First-principles data

Task: estimate the DFT (r2SCAN) result for Y2IrAl4Ge2 in No. 139.
Answer: stiffness matrix element C11 210 GPa, stiffness matrix element C12 40.0 GPa, stiffness matrix element C13 51.3 GPa, stiffness matrix element C33 207 GPa, stiffness matrix element C44 59.8 GPa and stiffness matrix element C66 57.1 GPa

Task: estimate the DFT (r2SCAN) result for La2Pt2Zn3 in C2/m.
Answer: resistivity × MFP, worst axis 32.3 ×10⁻¹⁶ Ω m²